## Ti3Sn5O16 (space group C2)
DFT (PBEsol) results
alloy formation enthalpy from the Pbcn parent compounds TiO$_{2}$ and SnO$_{2}$: 16.00 meV per atom

## Ti$_{3}$SnO$_{8}$ (space group P2)
DFT (PBEsol) results
alloy formation enthalpy from the Pbcn parent compounds TiO$_{2}$ and SnO$_{2}$: 13.85 meV per atom